HSE06 predicts that the Si_Hf–Si_Hf pair in ordered Hf0.5Zr0.5O2 in #7 (polar orthorhombic phase, Hf and Zr in alternate (001) planes, charge -1, spin 1/2, about C1 symmetry, nucleus: Hf with 7 O at 2.10 to 2.24 Å, 3.68 Å from the atom with the most spin) (remark: hardly checked against measurements for such a metal; this charge is never the stable one; the isotropic part lacks core polarization) has a Hf-177 isotropic HFCC of 13.6 MHz and a ¹⁷⁷Hf anisotropic hyperfine parameter b (A∥ = a + 2b) of -0.35 MHz. r2SCAN molecular dynamics predicts that one impact of a neutral 50 eV Xe atom on Cl-terminated Si(100)-(2×1) (one Cl per dimer atom) (incident along the surface normal, aim point 0.1 Å from the topmost Si, trajectory 0.75 Å from Cl (1.9 Å above the top) and 0.10 Å from a top Si, T = 0 K, depth measured down from the topmost host atom (negative above)) (remark: one trajectory, not a mean) has a slab KE at t = 1.3 fs of 0.00 eV, a slab KE at t = 8.9 fs of 0.00 eV, a slab KE at t = 16.5 fs of 0.01 eV, a slab KE at t = 24.2 fs of 0.41 eV, a slab KE at t = 32.7 fs of 6.17 eV and a slab KE at t = 43.6 fs of 22.53 eV. LDA on r2SCAN+rVV10 geometries gives an MFM capacitor at 0 V (ferroelectric: tetragonal P4mm PbZr0.5Ti0.5O3 (001), both electrodes: V (001)) (16 cation planes thick, ending in (Zr,Ti)O2 below and PbO above, ordered alloy, bcc V strained to fit the film, single domain) (remark: not checked against measurements; the electrode is strained by up to 5.3%; a band edge is near the Fermi level in r2SCAN+rVV10, so carriers may spill into the film; an interface reacted; carriers spilled into the film in r2SCAN+rVV10, so barriers and fields reflect a pinned band edge, not the interface; such voltages were far off in lab checks, mostly with the wrong sign) a (φn^top − φn^bottom)/e at zero displacement field of 0.91 V. transition-state theory with Eckart tunneling on PBE0-D3(BJ)//ωB97X-D3(BJ) gives the bimolecular gas-phase abstraction step NH2 + Al(C2H5)3 → NH3 + Al(C2H4)(C2H5)2 (remark: in ωB97M-V at 300 °C it's limited by collisions, so only an upper bound; overstated, as the saddle lies below the reactants) a log10 of the high-pressure-limit rate constant (cm³ molecule⁻¹ s⁻¹) at 100 °C of -9.2, a log10 of the high-pressure-limit rate constant (cm³ molecule⁻¹ s⁻¹) at 200 °C of -9.2, a log10 of the high-pressure-limit rate constant (cm³ molecule⁻¹ s⁻¹) at 300 °C of -9.1 and a log10 of the high-pressure-limit rate constant (cm³ molecule⁻¹ s⁻¹) at 400 °C of -9.1.